Simulation summary

LAK on r2SCAN geometries run on amorphous Ga-Zn oxide (Ga:Zn = 1:5), Zn atom (bonded to 5 O; 3.72 Å from the defect) at an O vacancy (charge 0; the missing O was bonded to 1 Ga and 3 Zn; nearest metals Zn at 1.5 Å, Zn at 1.6 Å, Zn at 1.6 Å, Ga at 2.6 Å and Zn at 3.2 Å) (remark: such values missed their lab check; a learned potential made the glass) finished: zinc-67 quadrupolar coupling C_Q = -9.2 MHz